According to HSE06, Te on O's site in monoclinic HfO2 in P21/c (on the O site with 4 Hf neighbours at a mean 2.20 Å, net spin 1 μB at charge +3 and 0 μB at charge +2, in a metastable form at charge +2) (remark: it has rearranged away from the named sites; one charge is never the lowest (negative U); the host also self-traps holes; such barriers missed their lab check, and real ones can be far lower) has a classical capture barrier from the configuration-coordinate curves (hole capture at charge +2) of 0.43 eV and a Marcus capture barrier (hole capture at charge +2) of 0.25 eV.